DFT results

Within r2SCAN+rVV10, the reaction O(surface) + 2 HCl(g) → 2 Cl(surface) + H2O(g) on SrTiO3(001) (tetragonal, TiO2-terminated), starting from the bare surface, with 7.4 O per square nanometre exchanged for 2 Cl apiece (1.21 nm² cell) (remark: not checked against measurements; a rebuilt layer, which a real surface needn't reach) is found to have a coverage-averaged reaction energy, 0 → this coverage of -1.18 eV and a mean reaction energy between 5.0 nm⁻² and this coverage of -0.45 eV.

Within DFT (r2SCAN), TaKO3 in Pm-3m (cubic perovskite structure, in shear on (110) along [1-10], other stresses relaxed) is found to have a separation of the tantalum–oxygen neighbours most extended by the load when sheared to 0% strain of 1.995 Å.

the surface reaction Ru(CH3C(CH2)CH3)Cl(CO)3(ads) → RuCl(CO)3(ads) + CH3C(CH2)CH3(ads) on RuAl(110) with mixed Al/Ru termination was studied in rev-vdW-DF2 (remark: this method missed its lab check; a ligand is bound by another atom than usual; the barrier may be far too high, as the path may not begin at the reactant's lowest pose), where its transition-state energy relative to the adsorbed reactant equals 1.34 eV.

SiH3SiHSiH3* on Si-terminated Mo3Si(110) precovered with 8.9 Si*/nm² (1.35 nm² cell) was studied in rev-vdW-DF2 (remark: this method missed its lab check on clean surfaces; an adsorbate has partly split), where its adsorption energy relative to that on the clean surface (positive = destabilized) equals 1.10 eV.